Computed values

HSE06 on r2SCAN geometries gives a Ga atom (bonded to 4 O at 1.80 to 1.90 Å) (the higher in coupling of 2 such) in amorphous InGaZnO4 of low density (5.53 g/cm³) (defect-free, quenched sample 1) (remark: such values missed their lab check; a learned potential made the glass) a ⁷¹Ga quadrupole coupling constant (C_Q) of 21.7 MHz.
HSE06 on r2SCAN geometries predicts that a Ga atom (bonded to 4 O; 3.40 Å from the defect) at interstitial H (charge -1; as a hydroxyl; nearest metals Ga at 2.4 Å, Ga at 2.5 Å, Ga at 2.5 Å, Ga at 2.6 Å and Ga at 2.9 Å) in Ga₂O₃ in the amorphous phase (remark: such values missed their lab check; a learned potential made the glass; metals trap two of the electrons, and in HSE06 such forms are almost never as stable as charge +1) has a ⁷¹Ga quadrupole coupling constant (C_Q) of -20.2 MHz.
LAK on r2SCAN geometries predicts that a Ga atom (bonded to 4 O at 1.82 to 1.86 Å) in amorphous In-Ga-Zn-O (In:Ga:Zn = 1:3:2) (melt-quench model no. 3, without defects) (remark: such values missed their lab check; a learned potential made the glass) has a ⁷¹Ga quadrupole coupling constant (C_Q) of -13.7 MHz.
LAK on r2SCAN geometries gives a Ga atom (with a share of the trapped electrons; neighbours O at 1.87, 1.90 and 1.92 Å; nearest metal Ga at 2.47 Å; 3.35 Å from the defect) at interstitial H (charge -1; as a hydroxyl; nearest metals Ga at 2.4 Å, Ga at 2.4 Å, Zn at 2.9 Å, Ga at 2.9 Å and Ga at 3.3 Å) in amorphous gallium zinc oxide with an atomic Ga:Zn ratio of 5:1 (remark: such values missed their lab check; a learned potential made the glass; metals trap two of the electrons, and in HSE06 such forms are almost never as stable as charge +1) a ⁷¹Ga quadrupole coupling constant (C_Q) of 27.7 MHz and an EFG asymmetry parameter η of 0.40.
LAK on r2SCAN geometries gives a Ga atom (bonded to 4 O; 3.94 Å from the defect) at interstitial H (charge -1; as H on metal; nearest metals Ga at 1.6 Å, Ga at 2.4 Å, In at 2.4 Å, Zn at 2.5 Å and Zn at 3.2 Å) in amorphous In-Ga-Zn oxide (In:Ga:Zn = 1:1:2) (remark: such values missed their lab check; a learned potential made the glass; usually not the lowest form at this charge) a ⁷¹Ga quadrupole coupling constant (C_Q) of -13.2 MHz.